a bilayer of GaSe-type Ga2SSe (Se-Ga-Ga-S from the bottom) on GaS midway between AbbA BccB and AbbA CaaC stacking, sites lettered from the bottom, anions in capitals, strained to a common lattice
functional: HSE06-D3(BJ) on r2SCAN+rVV10 geometries
remark: not checked against measurements; sensitive to the layer spacing, which this method didn't relax
energy referenced to the AbbA BccB configuration: 17.77 meV per unit cell

a bilayer of GaSe-type Ga2SSe (Se-Ga-Ga-S from the bottom) on GaSe midway between AbbA BccB and AbbA CaaC stacking, sites lettered from the bottom, anions in capitals, strained to a common lattice
functional: LDA
remark: not checked against measurements
energy referenced to the AbbA BccB configuration: 13.32 meV per unit cell
van der Waals gap (distance between facing atomic planes): 3.259 Å
electrostatic potential difference (vacuum above minus vacuum below): -223.4 mV

GaSe/GaSe bilayer at 0° twist with its top layer translated halfway from AbbA BccB to AbbA CaaC registry, under -2% biaxial strain, stacking listed bottom to top, anions in uppercase
functional: r2SCAN+rVV10
remark: not checked against measurements
energy referenced to the AbbA BccB configuration: 12.21 meV per unit cell
van der Waals gap (distance between facing atomic planes): 3.446 Å

bilayer of GaSe-type Ga2SSe (Se-Ga-Ga-S from the bottom) on GaSe-type Ga2SSe (S-Ga-Ga-Se from the bottom) in AbbA AbbA stacking, site order: bottom to top, uppercase = anion
functional: rev-vdW-DF2
remark: not checked against measurements; sensitive to the choice of valence shells
energy referenced to the AbbA BccB configuration: 61.52 meV per unit cell
van der Waals gap (distance between facing atomic planes): 3.848 Å